Computed values

r²SCAN gives Ta6Co16Si7 in Fm-3m a density of 10.74 g/cm³, an energy above competing phases of -30 meV/atom, a cohesive energy of 5.86 eV/atom and a states at Fermi level of 0.70 per eV per atom.

r²SCAN gives PrAg8Al4 in I4/mmm, no. 139 a density of 7.93 g/cm³, an energy above competing phases of -7 meV/atom and a states at Fermi level of 0.34 per eV per atom.

r²SCAN predicts that Ta7Nb8C16Po in P-1, no. 2 has a density of 10.89 g/cm³, an energy above competing phases of 233 meV/atom, a cohesive energy of 7.63 eV/atom and a states at Fermi level of 0.30 per eV per atom.

r²SCAN predicts that AlSbO4 in C2/m has a density of 5.01 g/cm³, an energy above competing phases of 125 meV/atom and a cohesive energy of 5.11 eV/atom.

r2SCAN+U+rVV10 gives B-site ordered inverse spinel diiron nickel tetraoxide in P4_122, no. 91 a density of 5.38 g/cm³ and an energy above competing phases of -24 meV/atom. When NiFe2O4 (inverse spinel, Fd-3m) is measured, the density is 5.37 g/cm³ (298 K, X-ray density).

r2SCAN+rVV10 gives CuHg2BSe4 in I-4, no. 82 a density of 7.43 g/cm³, an energy above competing phases of 38 meV/atom and a cohesive energy of 3.02 eV/atom.

r²SCAN gives ScO2 (scandium dioxide) in C2/m, no. 12 a density of 4.04 g/cm³, an energy above competing phases of 77 meV/atom and a cohesive energy of 6.38 eV/atom.

r2SCAN+U gives brannerite-type manganese(II) metavanadate a density of 4.14 g/cm³ and an energy above competing phases of -17 meV/atom.